Q: What does r2SCAN give for Ca10Al6Ge9 (R-3m)?
A: The shear modulus is 39.9 GPa, the Young's modulus is 95.5 GPa, the Poisson ratio is 0.20, the density is 3.46 g/cm³, the hydrostatic bulk modulus is 52.6 GPa and the universal anisotropy index is 0.02.

Q: What does r²SCAN+rVV10 shifted to the HSE06 gap give for SrPdTe (I41md)?
A: The refractive index at 589 nm (across c) is 3.80 and the refractive index at 589 nm (along c) is 4.56.